Simulation summary

[DFT (r2SCAN)] amorphous 2:1:1 indium-gallium-zinc oxide, O atom (bonded to 2 In, 1 Ga and 1 Zn; 3.38 Å from the defect) at an O vacancy (charge +2; the missing O was bonded to 2 In, 1 Ga and 1 Zn; nearest metals Zn at 2.2 Å, Ga at 2.4 Å, In at 2.4 Å, In at 2.6 Å and Zn at 3.5 Å) (remark: such values missed their lab check; a learned potential made the glass): ¹⁷O C_Q = -2.36 MHz, η (EFG) = 0.52
[DFT (r2SCAN)] low-density a-InGaZnO4 (ρ = 5.53 g/cm³), O atom (bonded to 1 In and 2 Ga; to 1 In, 2 Ga and 1 Zn without the defect; 3.93 Å from the defect) at interstitial H (charge -1; as H on metal; nearest metals Ga at 1.7 Å, Zn at 1.8 Å, Zn at 2.1 Å, Zn at 3.3 Å and Ga at 3.7 Å) (remark: such values missed their lab check; a learned potential made the glass; usually not the lowest form at this charge; includes a lasting rearrangement of the glass): ¹⁷O C_Q = 3.64 MHz, η (EFG) = 0.28
[LAK on r2SCAN geometries] amorphous 4:2:3 indium-gallium-zinc oxide, O atom (bonded to 1 In and 2 Ga; 3.86 Å from the defect) at interstitial H (charge +1; as a hydroxyl; nearest metals In at 2.6 Å, In at 2.7 Å, Zn at 2.9 Å, In at 3.2 Å and In at 3.3 Å) (remark: such values missed their lab check; a learned potential made the glass): ¹⁷O C_Q = 3.37 MHz
[DFT (r2SCAN)] amorphous 3:2:1 indium-gallium-zinc oxide, O atom (bonded to 4 In; 3.27 Å from the defect) at an O vacancy (charge +2; the missing O was bonded to 2 In, 1 Ga and 1 Zn; nearest metals Zn at 2.5 Å, In at 2.8 Å, Ga at 2.8 Å, In at 3.3 Å and In at 3.5 Å) (remark: such values missed their lab check; a learned potential made the glass; includes a lasting rearrangement of the glass): ¹⁷O C_Q = 2.18 MHz, η (EFG) = 0.74
[DFT (r2SCAN)] amorphous 10:1:1 indium-gallium-zinc oxide, O atom (bonded to 3 In; 1.92 Å from the defect) at interstitial H (charge -1; as a hydroxyl; nearest metals Ga at 2.4 Å, In at 2.8 Å, In at 3.0 Å, In at 3.1 Å and In at 3.1 Å) (remark: such values missed their lab check; a learned potential made the glass; metals trap two of the electrons, and in HSE06 such forms are almost never as stable as charge +1; includes a lasting rearrangement of the glass): ¹⁷O C_Q = 3.67 MHz, η (EFG) = 0.62
[DFT (r2SCAN)] amorphous 3:1:1 indium-gallium-zinc oxide, O atom (bonded to 2 In and 2 Zn at 1.98 to 2.46 Å), defect-free, quenched sample 1 (remark: such values missed their lab check; a learned potential made the glass): ¹⁷O C_Q = -3.11 MHz, η (EFG) = 0.19
[LAK on r2SCAN geometries] non-crystalline In-Zn oxide of metal composition In:Zn = 1:5, O atom (bonded to 4 Zn at 1.93 to 2.18 Å), defect-free, quenched sample 2 (remark: such values missed their lab check; a learned potential made the glass): ¹⁷O C_Q = 3.20 MHz
[LAK on r2SCAN geometries] amorphous 1:4:1 indium-gallium-zinc oxide, O atom (bonded to 1 In and 2 Ga; 3.36 Å from the defect) at an O vacancy (charge 0; the missing O was bonded to 1 In and 2 Ga; nearest metals Ga at 1.6 Å, Ga at 1.7 Å, In at 2.0 Å, Ga at 3.0 Å and Ga at 3.3 Å) (remark: such values missed their lab check; a learned potential made the glass): ¹⁷O C_Q = 3.87 MHz
[HSE06 on r2SCAN geometries] amorphous 1:1:2 indium-gallium-zinc oxide, O atom (bonded to 2 In, 1 Ga and 1 Zn; to 2 In and 1 Ga without the defect; 2.70 Å from the defect) at an O vacancy holding two H (charge 0; as two H on metals; the missing O was bonded to 1 In and 3 Zn; nearest metals Zn at 1.8 Å, In at 2.1 Å, Zn at 2.1 Å, Zn at 2.6 Å and Zn at 3.5 Å) (remark: such values missed their lab check; a learned potential made the glass): ¹⁷O C_Q = 4.93 MHz
[LAK on r2SCAN geometries] amorphous 5:1:3 indium-gallium-zinc oxide, O atom (bonded to 2 In and 2 Zn; 3.66 Å from the defect) at interstitial H (charge +1; as a hydroxyl; nearest metals In at 2.5 Å, In at 2.5 Å, In at 3.0 Å, In at 3.0 Å and In at 3.0 Å) (remark: such values missed their lab check; a learned potential made the glass): ¹⁷O C_Q = 2.16 MHz
[HSE06 on r2SCAN geometries] non-crystalline In-Zn oxide of metal composition In:Zn = 1:3, O atom (bonded to 2 In and 2 Zn; 2.47 Å from the defect) at interstitial H (charge -1; as a hydroxyl; nearest metals Zn at 2.4 Å, In at 2.5 Å, Zn at 2.6 Å, In at 2.6 Å and Zn at 2.8 Å) (remark: such values missed their lab check; a learned potential made the glass; metals trap two of the electrons, and in HSE06 such forms are almost never as stable as charge +1; includes a lasting rearrangement of the glass): ¹⁷O C_Q = -2.46 MHz
[HSE06 on r2SCAN geometries] amorphous 1:2:1 indium-gallium-zinc oxide, O atom (bonded to 2 In, 1 Ga and 1 Zn; 2.96 Å from the defect) at interstitial H (charge -1; as a hydroxyl; nearest metals Ga at 2.3 Å, In at 2.4 Å, Ga at 2.6 Å, Zn at 2.6 Å and In at 2.6 Å) (remark: such values missed their lab check; a learned potential made the glass; metals trap two of the electrons, and in HSE06 such forms are almost never as stable as charge +1; includes a lasting rearrangement of the glass): ¹⁷O C_Q = 2.48 MHz
[HSE06 on r2SCAN geometries] amorphous 1:3:2 indium-gallium-zinc oxide, O atom (bonded to 2 Ga and 1 Zn; 3.54 Å from the defect) at an O vacancy holding one H (charge +1; as H on metal; the missing O was bonded to 3 Ga; nearest metals Ga at 1.7 Å, Ga at 2.0 Å, Ga at 2.2 Å, Ga at 3.5 Å and Ga at 3.5 Å) (remark: such values missed their lab check; a learned potential made the glass; the sign means little, as η is near 1): ¹⁷O C_Q = -4.77 MHz
[LAK on r2SCAN geometries] amorphous In-Ga-Zn oxide (In:Ga:Zn = 3:1:2), O atom (bonded to 3 In; to 4 In without the defect; 2.96 Å from the defect) at interstitial H (charge -1; as a hydroxyl; nearest metals Zn at 2.4 Å, Zn at 2.4 Å, In at 2.6 Å, In at 2.7 Å and In at 2.9 Å) (remark: such values missed their lab check; a learned potential made the glass; the structure isn't a minimum in HSE06; it may ionize in a larger cell; metals trap two of the electrons, and in HSE06 such forms are almost never as stable as charge +1; includes a lasting rearrangement of the glass): ¹⁷O C_Q = 4.71 MHz
[HSE06 on r2SCAN geometries] amorphous 5:1:6 indium-gallium-zinc oxide, O atom (bonded to 1 In and 3 Zn; 3.43 Å from the defect) at an O vacancy (charge 0; the missing O was bonded to 1 In, 1 Ga and 2 Zn; nearest metals Ga at 1.7 Å, In at 1.8 Å, Zn at 1.9 Å, Zn at 2.8 Å and Zn at 2.9 Å) (remark: such values missed their lab check; a learned potential made the glass; the sign means little, as η is near 1): ¹⁷O C_Q = 3.58 MHz
[HSE06 on r2SCAN geometries] non-crystalline In-Zn oxide of metal composition In:Zn = 1:1, O atom (bonded to 3 In and 1 Zn; 2.90 Å from the defect) at an O vacancy (charge 0; the missing O was bonded to 3 In and 1 Zn; nearest metals In at 2.0 Å, In at 2.4 Å, Zn at 2.6 Å, In at 2.8 Å and Zn at 3.4 Å) (remark: such values missed their lab check; a learned potential made the glass): ¹⁷O C_Q = -1.67 MHz
[DFT (r2SCAN)] amorphous In-Ga oxide (In:Ga = 1:2), O atom (bonded to 1 In and 3 Ga; 2.81 Å from the defect) at interstitial H (charge -1; as H on metal; nearest metals Ga at 1.5 Å, Ga at 2.2 Å, Ga at 2.8 Å, Ga at 3.1 Å and Ga at 3.7 Å) (remark: such values missed their lab check; a learned potential made the glass; usually not the lowest form at this charge; includes a lasting rearrangement of the glass): ¹⁷O C_Q = -1.75 MHz, η (EFG) = 0.54
[LAK on r2SCAN geometries] non-crystalline In-Ga oxide of metal composition In:Ga = 1:1, O atom (bonded to 1 In and 3 Ga; 2.74 Å from the defect) at interstitial H (charge -1; as a hydroxyl; nearest metals Ga at 2.4 Å, Ga at 2.4 Å, Ga at 2.6 Å, In at 2.9 Å and In at 3.1 Å) (remark: such values missed their lab check; a learned potential made the glass; it may ionize in a larger cell; metals trap two of the electrons, and in HSE06 such forms are almost never as stable as charge +1; includes a lasting rearrangement of the glass): ¹⁷O C_Q = -3.19 MHz
[HSE06 on r2SCAN geometries] amorphous In-Zn oxide (In:Zn = 1:2), O atom (bonded to 1 In and 3 Zn; 3.88 Å from the defect) at an O vacancy holding one H (charge +1; as H on metal; the missing O was bonded to 4 In; nearest metals In at 1.9 Å, In at 2.2 Å, In at 2.5 Å, Zn at 2.9 Å and In at 2.9 Å) (remark: such values missed their lab check; a learned potential made the glass): ¹⁷O C_Q = 3.53 MHz
[HSE06 on r2SCAN geometries] non-crystalline In-Ga oxide of metal composition In:Ga = 3:1, O atom (bonded to 2 In and 1 Ga at 1.84 to 2.17 Å), defect-free, quenched sample 1 (remark: such values missed their lab check; a learned potential made the glass): ¹⁷O C_Q = 5.29 MHz
[HSE06 on r2SCAN geometries] amorphous In-Ga-Zn oxide (In:Ga:Zn = 2:1:2), O atom (bonded to 3 In; 3.14 Å from the defect) at an O vacancy (charge 0; the missing O was bonded to 1 In, 1 Ga and 2 Zn; nearest metals Zn at 1.5 Å, Ga at 1.7 Å, In at 1.9 Å, Zn at 2.6 Å and Zn at 3.6 Å) (remark: such values missed their lab check; a learned potential made the glass; the sign means little, as η is near 1): ¹⁷O C_Q = -3.53 MHz
[DFT (r2SCAN)] amorphous Ga-Zn oxide (Ga:Zn = 5:1), O atom (bonded to 2 Ga and 1 Zn; 3.02 Å from the defect) at an O vacancy (charge +2; the missing O was bonded to 2 Ga and 2 Zn; nearest metals Ga at 2.2 Å, Ga at 2.4 Å, Zn at 2.5 Å, Zn at 2.7 Å and Ga at 3.0 Å) (remark: such values missed their lab check; a learned potential made the glass; includes a lasting rearrangement of the glass): ¹⁷O C_Q = 5.38 MHz, η (EFG) = 0.18
[DFT (r2SCAN)] amorphous 1:3:6 indium-gallium-zinc oxide, O atom (bonded to 1 Ga and 3 Zn at 1.92 to 2.05 Å), defect-free, quenched sample 1 (remark: such values missed their lab check; a learned potential made the glass; the sign means little, as η is near 1): ¹⁷O C_Q = -1.69 MHz, η (EFG) = 0.99
[HSE06 on r2SCAN geometries] amorphous In-Ga-Zn oxide (In:Ga:Zn = 2:1:3), O atom (bonded to 2 In and 1 Zn; 3.14 Å from the defect) at an O vacancy (charge 0; the missing O was bonded to 2 In and 1 Zn; nearest metals Zn at 1.7 Å, In at 1.9 Å, In at 2.1 Å, In at 3.3 Å and Zn at 3.5 Å) (remark: such values missed their lab check; a learned potential made the glass; it may ionize in a larger cell): ¹⁷O C_Q = 4.66 MHz